First-principles data

DFT-PBEsol run on ZnMoSe4 (P2/c) finished: ⟨d_NN⟩ (Mo site, 6-fold coordination) = 2.495 Å
r2SCAN+rVV10 run on MoVPt2Se8 (P2/m) finished: ⟨d_NN⟩ (Mo site, 6-fold coordination) = 2.580 Å
DFT-r2SCAN run on MoNbCN (C2/m) finished: ⟨d_NN⟩ (Mo site, 6-fold coordination) = 2.228 Å
r2SCAN+rVV10 run on HfMoSe3Te (Pm) finished: ⟨d_NN⟩ (Mo site, 6-fold coordination) = 2.649 Å
DFT-PBEsol run on Ti4MoSe8 (C2/m) finished: ⟨d_NN⟩ (Mo site, 6-fold coordination) = 2.533 Å
DFT-r2SCAN run on Cr2TaMoC4 (P2/m) finished: ⟨d_NN⟩ (Mo site, 6-fold coordination) = 2.176 Å
DFT-r2SCAN run on KMoOsO6 (P312), on the lattice of KCrOsO6 (remark: doubtful: two programs disagree under PBEsol) finished: ⟨d_NN⟩ (Mo site, 6-fold coordination) = 1.917 Å
rVV10 run on Pt2MoS6 (C2/m) finished: ⟨d_NN⟩ (Mo site, 6-fold coordination) = 2.486 Å
r2SCAN+rVV10 run on MoSnSSe3 (Cm) finished: ⟨d_NN⟩ (Mo site, 6-fold coordination) = 2.526 Å
rev-vdW-DF2 run on HfZrMo2S4Se4 (C2/m) finished: ⟨d_NN⟩ (Mo site, 6-fold coordination) = 2.486 Å
rev-vdW-DF2 run on Mo3TiTe8 (C2/m) finished: ⟨d_NN⟩ (Mo site, 6-fold coordination) = 2.765 Å
r2SCAN+D3(BJ) run on TiMoSn2S8 (P2/m) finished: ⟨d_NN⟩ (Mo site, 6-fold coordination) = 2.423 Å
DFT-r2SCAN run on Hf5MoC4N2 (C2/m) finished: ⟨d_NN⟩ (Mo site, 6-fold coordination) = 2.275 Å
rVV10 run on MoSeTe (C2/m) finished: ⟨d_NN⟩ (Mo site, 6-fold coordination) = 2.686 Å